Computed values

We ran r²SCAN+rVV10 on lithium gallium sulfide in #33 and found that its modulus of rigidity (G) is 24 GPa and its tensile modulus is 62 GPa.
When Y5Pb3 in P63/mcm is calculated with r²SCAN+rVV10, the average energy of a set of vacancies is 1.73 eV.